First-principles data

compound & symmetry & case & method & remark & result \\
\hline
Hf$_{0.25}$Zr$_{0.75}$O$_2$ in the antipolar Pbca structure with a cation-site Ce doping level of 3.12% & - & stress-free, one quasi-random Zr24Hf7CeO64 cell & LDA & - & shortest pseudocubic lattice parameter 4.993 Å; intermediate axis length of the pseudocubic unit cell 5.037 Å; maximum pseudocubic lattice parameter 5.211 Å \\
adsorbed HCOO on the (211) surface of iridium & - & 1.09 nm² cell & optB88-vdW//rev-vdW-DF2 & lies above a mixture of thinner and denser layers in rev-vdW-DF2 & average formation energy ΔE$_{form}$ per adsorbed species at 6.4 adsorbates/nm², with gaseous H$_2$O, CH$_4$ and H$_2$ as references 0.88 eV \\
bare (0001) face of ruthenium & - & dicarbonyl(methylcyclopentadienyl)(nitrosyl)molybdenum adsorbed, 1.01 nm² cell, gas at 10 Pa & transition-state theory on optB88-vdW//r2SCAN+rVV10 & not checked against measurements & log10 θ$_{mol}$,eq (fractional, non-reactive) at 250 °C 0.0 \\
amorphous In-Zn-O with In:Zn = 1:1 & - & O atom (bonded to 1 In and 2 Zn at 1.92 to 2.05 Å), defect-free, quenched sample 2 & r2SCAN with semicore states & such values missed their lab check; a learned potential made the glass & ¹⁷O quadrupole coupling C_Q (eQV_zz/h) 5.75 MHz \\
α-cristobalite SiO2(101) with 4.9 single silanols per nm² & - & surface O atom (bonded to H, and to C of the adsorbate; accepting an H bond from O, donating an H bond to O; 1.3 Å above the adsorbate-free surface's top heavy atom) beside reacted COF2 (turned into CHF2O2 (with OH from the slab, on Si)), coverage 0.61 per nm² & r2SCAN on r2SCAN+rVV10 geometries & other products may be lower & Bader charge on O in the ground state -1.23 e; Bader charge on O in the core-hole state, including the charge of the hole -0.71 e \\
the gas-phase dissociative electron attachment e⁻ + TiCpMe → TiCp + CH3⁻ & - & - & CCSD(T)//ωB97X-D3(BJ) & not checked against measurements; a ground state's spin is unsure & thermodynamic energy threshold E$_{thr}$ at 0 K 3.00 eV \\
amorphous Ta$_2$O$_5$ surface bearing 4.7 OH groups per nm² & - & reaction Hf(NMe2)4 → HfC8H24N4(H2)* (in which the surface's O-H bond parts, with what it took from the surface in brackets; Hf(NMe2)4 = tetrakis(dimethylamido)hafnium) at a full inhibitor layer of trimethoxy(propyl)silane (bound by Si(nPr)(OMe)3 + H* → SiC5H13O2* + CH4O; 1.6 per nm²), 1.27 nm² cell & HSE06-D3(BJ)//r2SCAN+rVV10 & not checked against measurements; one patch of a glass that a learned potential made; the slab has a lower form; the top may be a constrained point on the way into the layer & transition-state energy relative to the separated reactants -0.02 eV \\
adsorbate-free W (110) facet & - & C atom (in C6H6N; bonded to N and 2 C, and to W of the surface) of the adsorbed product of the step aniline → NHPh* + H* (aniline dissociates at a bond to H), coverage 0.88 per nm² & RPBE ΔSCF on r2SCAN+rVV10 geometries & its lab check passed, but had no case like this; the product may have lower forms & C 1s BE (vs. E$_F$, one-point calibration to experiment) 285.34 eV \\
amorphous Al2O3 with 7.2 OH per nm² & - & reaction RuCp2 → Ru(C5H5)* + C5H5* (RuCp2 = bis(cyclopentadienyl)ruthenium), 1.11 nm² cell, gas at 10 Pa & transition-state theory on optB88-vdW//r2SCAN+rVV10 & r2SCAN+rVV10 missed its lab check on sticking probabilities; a higher saddle may lie on the way; one patch of a glass that a learned potential made; the saddle covers only part of the step; the saddle may be that of another motion; the slab has a lower form; with estimated vibrations & log10[k(250 °C)/s⁻¹] for the adsorbed precursor state reacting -19.2 \\
Mo ad-cluster of 6 atoms on Mo(110) & - & lowest form found, unreacted with the surface & r2SCAN+rVV10 & this method missed its lab check & per-atom dissociation energy of the supported cluster into isolated adatoms 0.48 eV; dissociation energy for loss of one atom as an isolated adatom 0.91 eV; formation energy per metal atom (reference: bulk metal) 0.65 eV; average energy per atom needed to remove all atoms of the cluster from the surface to vacuum as free atoms 5.33 eV; ΔE of fission into supported clusters of size 4 and 2 0.88 eV; ΔE of fission into supported clusters of size 3 and 3 1.28 eV \\
amorphous HfF4 & - & reaction HfCl3* + F* + SiCl4(g) → HfCl4* + SiFCl3(g) at a top Hf atom (originally bonded to 6 F), 1.39 nm² cell & HSE06-D3(BJ)//r2SCAN+rVV10 & not checked against measurements; a state may be metastable; one site of one small amorphous model & reaction energy for uptake of the ligand 0.26 eV \\
monoclinic HfO2 & P21/c & Al on Hf's site next to a vacancy of O, in its lowest form at each charge & HSE06 & it may have changed its form; not checked against measurements & formation energy relative to the unstrained crystal at -1.5% hydrostatic volume strain, charge +1, Fermi energy at the valence band edge -108 meV \\